Computed values

| Crystal | Case | Method | Remark | Energy of the transition state relative to the neutral passivated site alone and a hole at the valence edge of Si0.75Ge0.25 [eV] | Energy of the final state relative to the neutral passivated site alone and a hole at the valence edge of Si0.75Ge0.25 [eV] |
|---|---|---|---|---|---|
| near-interface Si dangling bond with two Si and one O back-bonds at SiO₂ on Si-strained Si₀.₇₅Ge₀.₂₅(001) | 0.7 Å into the Si0.75Ge0.25 from interface 2, total charge +1, reaction: Si-H → bare Si + H in a nearby bond | DFT-HSE06 | one path at one site in one model; this method missed its lab check | 2.57 | 1.83 |